- rhombohedral CaZnAsH(11-20) slab [R-3m, No. 166], 10.2 Å thick: DFT (PBEsol) ionization energy 4.04 eV
- tetragonal SiSn(0 0 1) slab [P4_322, No. 95], 8.9 Å thick hydrogen-passivated film: WC ionization energy 4.93 eV
- orange HgI2 [I4_1/amd, No. 141], two-dimensional (2D) nanosheet, 1 monolayer: rVV10 ionization energy 6.44 eV
- trigonal Rb2NaIrBr6(10-10) slab [P-3m1, No. 164], 6.4 Å thick: vdW-DF ionization energy 4.65 eV